Calculated properties

Calculations on a Pca2_1 Hf₀.₅Zr₀.₅O₂ (100) slab in vacuum (6 cation layers) (polar axis c, Hf and Zr in alternate planes, 1×2 cell, bare, doped with 2 Lu for Hf and 1 O vacancy per 51 Å² cell, dopants in the second cation layer at the face with the lower vacuum level before doping) with one-shot HSE06 on r²SCAN+rVV10 orbitals and geometries (remark: the same calculation in r2SCAN+rVV10 missed its lab check; the doped film is only metastable; includes a rearrangement of a face with the dopants in the middle) yield a segregation energy per Lu atom from the film center, negative if favored of -0.123 eV per Lu.